Simulation summary

Formula & Space group & System & Method & Result \\
\hline
Cs$_{2}$GeTeS$_{2}$ & C2/m & - & HSE06 & computed band gap E$_{g}$ 1.69 eV \\
Zn$_{2}$Ge$_{3}$O$_{8}$ & Cc & - & r2SCAN & ΔH$_{f}$ -1.73 eV/atom \\
Sr$_{12}$GeAs$_{3}$N$_{4}$ & Im-3 & neutral N vacancy defect, N-rich & r2SCAN & defect formation enthalpy ΔH$_{f}$ 0.50 eV \\
HfTi$_{2}$TaNbC$_{5}$ & Cm & - & r2SCAN & bulk modulus B 283 GPa \\